DFT results

Li$_{2}$SnPb$_{3}$Cl$_{10}$ in P1, #1 / DFT-PBEsol (remark: doubtful) / hole effective mass m$_{h}$* harmonically averaged over directions: 1.522 m_e
Ru2SbAsS2 in P21 / DFT-PBEsol (remark: doubtful) / hole effective mass m$_{h}$* harmonically averaged over directions: 0.989 m_e
LuGaO$_{3}$ in R$\bar{3}$c, #167 / DFT (LDA) / hole effective mass m$_{h}$* harmonically averaged over directions: 1.408 m_e
Hf$_{2}$SnS$_{6}$ in P$\bar{3}$1m, #162, 2D sheet, 1 monolayer / r2SCAN+D3(BJ) / hole effective mass m$_{h}$* harmonically averaged over directions: 0.334 m_e
MoO$_{3}$-II / rev-vdW-DF2 (remark: doubtful) / hole effective mass m$_{h}$* harmonically averaged over directions: 1.743 m_e
Ca$_{4}$Bi$_{3}$SbO$_{14}$ in C2/m, #12 / DFT-r2SCAN (remark: doubtful) / hole effective mass m$_{h}$* harmonically averaged over directions: 2.407 m_e
ordered Mg$_{0.5}$Zn$_{0.5}$Te$_{0.125}$Se$_{0.875}$ in Pm, #6 / DFT-r2SCAN / hole effective mass m$_{h}$* harmonically averaged over directions: 0.472 m_e / energy relative to the composition-weighted average of MgZnTe$_{2}$ and MgZnSe$_{2}$ in their Pm forms: -3.519 meV per atom
In$_{2}$ZrI$_{6}$ in R$\bar{3}$, #148 / r2SCAN+rVV10 (remark: doubtful) / hole effective mass m$_{h}$* harmonically averaged over directions: 0.694 m_e